Crystal	Symmetry	Method	Result
PTeSe3	P2_1/m, monoclinic	Meep, on r2SCAN+rVV10	wire grid polarizer contrast ratio at 193 nm 19.3 dB; wire-grid transmittance T at λ = 193 nm 27 %
V2Cr2C3	Cmcm, orthorhombic	r²SCAN	density 6.12 g/cm^3; decomposition energy (negative if stable) 81 meV per atom; atomization energy per atom 5.86 eV per atom; N(EF) 0.53 per eV per atom
U2Ru3P	R-3m, rhombohedral	r²SCAN	B0 213 GPa
Pd2In3	P-3m1, trigonal	r2SCAN+rVV10	V/N 19.7 Å³/atom